{"compound": "Li3SbO4", "space_group": "P2/c", "system": "Si dopant on a Sb site", "method": "r2SCAN with HSE06 band edges", "ZPL energy for electron capture by the 0 charge state [eV]": 3.45, "relaxation energy for electron capture in charge state 0 [eV]": 1.64, "mean phonon energy of the q → q − 1 electron-capture transition with q = 0 [meV]": 71, "Huang–Rhys factor S (lower bound, electron capture, q = 0)": 23.1, "configuration-coordinate crossing-point barrier for electron capture by the 0 charge state [eV]": 0.50, "peak emission energy E_em for electron capture at charge 0 (if radiative) [eV]": 1.81}
{"compound": "Zr3GeO8", "space_group": "I-42m", "system": "Gd dopant on a Zr site, site 2a at 0 0 0", "method": "r2SCAN with HSE06 band edges", "ZPL energy for electron capture by the 0 charge state [eV]": 5.06, "relaxation energy for electron capture in charge state 0 [eV]": 1.36, "mean phonon energy of the q → q − 1 electron-capture transition with q = 0 [meV]": 53, "Huang–Rhys factor S (lower bound, electron capture, q = 0)": 25.6, "configuration-coordinate crossing-point barrier for electron capture by the 0 charge state [eV]": 2.51, "peak emission energy E_em for electron capture at charge 0 (if radiative) [eV]": 3.70}